Calculated properties

We ran GGA-PBEsol on Hf3Fe4Ga (R-3m) and found that its density of states within about 0.2 eV of the Fermi level is 0.921 states/eV per atom.

When Ca₂Ga₂O₅ (Ima2) ((001) biaxial strain, ε = +1%) is calculated with r²SCAN, the longest distance from Ca to its first shell of neighbours is 2.563 Å and the strain normal to the (001) plane is -0.688 %.

When alpha-silver aluminium oxide (+1.5% [112̄0] uniaxial strain) is calculated with HLE16, the mean electron mass is 0.48 electron masses.

We ran SevenNet-0 (machine-learned potential) on RbTl3I4 (Cmmm) and found that its energy of formation is -1.02 eV per atom.

We ran GGA-PBEsol on BiCl₆In (R3̄) and found that its elastic constant C33 is 44.73 GPa, its elastic constant C44 is 20.55 GPa, its Poisson's ratio (Hill average) is 0.248, its longitudinal speed of sound in a polycrystal is 3.168 km/s, its transverse speed of sound in a polycrystal is 1.833 km/s and its elastic Debye temperature is 203.7 K.

We ran r²SCAN on La2CuAu3Sn4 (P-4m2) and found that its lattice constant a is 4.593 Å, its lattice constant c is 11.31 Å, its density is 9.795 g/cm³, its mean distance to the nearest neighbour is 2.852 Å, its shortest distance from Sn to its first shell of neighbours is 2.650 Å and its longest distance from Sn to its first shell of neighbours is 2.803 Å.

When ordered Hf₀.₅Ti₀.₅Zr₂Si₂ (P4/m) ((001) biaxial strain, ε = -1%) is calculated with r²SCAN, the calculated band gap is 0.00 eV.

When alpha-B (R-3m) (+2.4% biaxial strain in the (11-20) plane, other dimensions held) is calculated with GGA-PBEsol, the mean electron mass is 0.61 electron masses. Measurements on unstrained B (β-rhombohedral, R-3m) find an electron mass of 4.5 m_e.

When TaRhCoZn (I-4m2) is calculated with SevenNet-0 (machine-learned potential), the lowest optical phonon at the zone centre (negative if imaginary) is 96.46 cm⁻¹.

When AlAuZn₂ (P4/mmm) is calculated with MACE-MPA-0 (machine-learned potential), the bulk modulus is 79 GPa.

When TaAs (tantalum monoarsenide) (I4₁md) (under +5.4% shear between [110] and [001]) is calculated with HSE, the energy relative to the unstrained cell is 14.48 meV/atom and the shear stress is 5.357 GPa.

We ran PET-OMAD-S (machine-learned potential) on ordered In₀.₅Ga₀.₂₅Al₀.₂₅N (P3m1) and found that its energy of formation is -0.44 eV per atom.